Compound; Symmetry; System; observed; Functional; Remark; Result
calcium iron oxide Ca3Fe2O5; Immm, orthorhombic; -; -; PET-OMat-S (machine-learned potential); -; atomic volume 13 A^3/atom
Ta-Nb-Ir compound Ta2NbIr; P42/mmc, tetragonal; -; -; DFT (PBEsol); -; formation energy per atom -0.5 eV atom⁻¹
ordered Hf0.5Zr0.5RuSb; P-4m2, tetragonal; -1.2% strain applied along the [110] axis; -; MACE-MPA-0 (machine-learned potential); without LO-TO splitting; highest Γ-point phonon frequency 220 cm-1
ordered Ti0.5Hf0.5S0.5Se1.5; P3m1, trigonal; under 1.5 GPa pressure; -; LDA (VWN); -; DOS near EF (about ±0.2 eV) 0.196 states/eV per atom
PtSn2S3Se3; Cm, monoclinic; +2% (001) biaxial strain, out-of-plane dimension fixed; -; r2SCAN+rVV10; -; "average distance from each atom to its closest neighbor 2.541 Å; shortest center-to-vertex distance in the Sn coordination polyhedron 2.596 Å; maximum first-shell Sn–neighbour separation r_max 2.711 Å"
ordered Sn0.25Si0.75; Imm2, orthorhombic; +1.6% strain applied along the [001] axis; -; M08-HX; -; calculated band gap 2.5 eV
wurtzite BAs; P63mc; +1% biaxial strain in the (10-10) plane, other dimensions held; unstrained BAs (F-43m): band gap = 1.8 eV (approximate value); GFN1-xTB (tight binding); -; calculated band gap 2.0 eV
ordered Zr0.25Ti0.25Hf0.5O2; Immm, orthorhombic; lattice fixed to that of ZrTiGe2O8; -; B1WC; -; calculated minimum direct band gap 4.606 eV
NbMo2Al9; Fmmm; -; -; PET-OMAD-S (machine-learned potential); -; softest optical mode frequency at q = 0 (negative if unstable) -136.3 cm-1
Sr-Pd-Ag compound Sr2Pd2Ag; Immm, orthorhombic; [010]–[100] shear strain: +1.5%; -; HSE03; -; "DOS near EF (about ±0.2 eV) 0.286 states/eV per atom; E_strain 0.578 meV/atom; shear stress component 0.495 GPa"
CaYCuAg; F-43m; -; -; HSE06 hybrid DFT; -; atomic volume 23 A^3/atom
Co-Cu-Al compound CoCuAl2; P4/mmm, tetragonal; -; -; LAK; -; net magnetic moment μ 0.3 Bohr magnetons per atom